First-principles data

Sn2PbSiGe4 [No. 6] by LDA => N(E) within ~0.2 eV of EF 0.095 states/eV per atom
ordered Cu3Sn0.5Si0.5 [No. 25], -1.2% strain applied along the [010] axis by PBEsol => calculated bandgap energy 0.00 eV
NaKNiF4 [No. 107], (001) biaxial strain, ε = -1.2% by PBE+U => net magnetization 0.29 μB per atom
InAlSb2 [R3m], +4.5% shear strain between [1-100] and [0001] by PBE (remark: without LO-TO splitting) => highest phonon wavenumber at q = 0 (without LO–TO splitting) 298 1/cm
ordered Hf0.5Ti0.5Si [No. 65] by PBEsol => N(E) within ~0.2 eV of EF 0.500 states/eV per atom
ScCuFe2S4 [No. 123], at the lattice parameters of ScCuMn2S4 by PBEsol => net magnetization 0.56 μB per atom
HgCdSSe [No. 25] by revPBE => average volume per atom 29.4 Å3/atom
ferroelectric lithium metatantalate, (0001) biaxial strain, ε = +1.2% by PBEsol => calculated bandgap energy 3.75 eV [expt.: unstrained LiTaO3 (R3c): band gap 4.6 eV]